Computed values

optB88-vdW//r2SCAN+rVV10 run on SiOCH, modeled as methylated amorphous SiO2 with 2.8 Si-CH3 and 1.4 OH per nm², pentakis(dimethylamido)tantalum adsorbed, 1.45 nm² periodic slab model (remark: not checked against measurements; one patch of a glass that a learned potential made; the slab may have a lower form) finished: molecular adsorption energy (negative if bound) = -1.21 eV
optB88-vdW//r2SCAN+rVV10 run on bare W(110), Mo(CO)6 adsorbed on a full inhibitor layer of benzaldehyde (bound by benzaldehyde → C7H5O* + ½ H2; 2.0 per nm²), less one molecule per cell,, 1.48 nm² cell (remark: not checked against measurements; the adsorbed molecule has taken so much charge that it has all but reacted) finished: molecular adsorption energy (negative if bound) = -4.43 eV
rev-vdW-DF2//r2SCAN+rVV10 run on clean Ru(0001), diethyl sulfide adsorbed, 1.01 nm² periodic slab model (remark: this method missed its lab check on desorption) finished: molecular adsorption energy (negative if bound) = -2.12 eV
r2SCAN+rVV10 run on a-HfO2 slab with 6.7 surface OH per nm², MoCl5 adsorbed on a full inhibitor layer of bis(dimethylamino)dimethylsilane (bound by SiMe2(NMe2)2 + H* → SiC4H12N* + C2H7N; 1.7 per nm²), 1.19 nm² periodic slab model (remark: not checked against measurements; one patch of a glass that a learned potential made) finished: molecular adsorption energy (negative if bound) = -0.79 eV